With PBEsol, we obtain for Pb2Cd2SnSe5 in R3m (R3m order with 25% unlike pairs) (remark: doubtful) a relative energy vs. the R-3m ordering with 0% heteroatomic pairs of -3.880 meV per atom.

Calculations on Sn2GeS6 in R-3 (at 2 GPa) with rev-vdW-DF2 yield an atomic volume of 20.7 Å^3/atom.

With v2-sregTM, we obtain for TaNbMn2Cr2 in Imm2 a magnetization M of 0.38 Bohr magnetons per atom.

With LDA, we obtain for kesterite ZnCu2GeS4 in I-4 (-3% uniaxial strain along [110], other dimensions held) a strain energy per atom of 8.306 meV per atom and a σ (uniaxial, tension positive) of -4.906 GPa.